Calculated properties

Sc2GaAlO6 (space group R3)
functional: DFT-LDA
remark: doubtful
me*: 1.31 m₀

gallium(III) phosphide (GaP) (space group R-3m), external pressure of 8 GPa
functional: DFT-LDA
me*: 0.27 m₀
experiment: GaP (zincblende, F-43m) at ambient pressure: electron mass 0.35 m_e